Calculated properties

MACE-MPA-0 (machine-learned potential) gives Ba3LaAg4 intermetallic in P4/mmm a Hill-averaged shear modulus GH of 13.13 GPa, a VRH-averaged elastic modulus E of 33.52 GPa, an elastic stiffness constant C11 of 42.88 GPa, an elastic stiffness constant C12 of 18.38 GPa, an elastic stiffness constant C13 of 14.25 GPa and an elastic stiffness constant C33 of 45.11 GPa.
PBEsol gives calcium gold phosphide (Ca2AuP) in Cm (remark: doubtful: it relaxed to a cell whose proportions differ from the given one's by over 8%) a Hill-averaged shear modulus GH of 18.95 GPa, a VRH-averaged elastic modulus E of 49.44 GPa, a Hill-averaged Poisson ratio of 0.305, a longitudinal wave velocity of the polycrystalline aggregate of 3.698 km/s, a S-wave velocity of the polycrystalline material of 1.960 km/s and a Debye temperature from elastic constants of 220.4 K.